{"formula": "CdHg5Te6", "sg": "P31m, no. 157", "xc": "r²SCAN0", "atomic volume [Å^3/atom]": 34.5}
{"formula": "C40 VSi2", "sg": "P6222", "case": "-1.2% uniaxial strain along [11-20]", "xc": "CHGNet 0.3.0 (machine-learned potential)", "strain energy [meV per atom]": 0.414, "σ (uniaxial, tension positive) [GPa]": -0.933}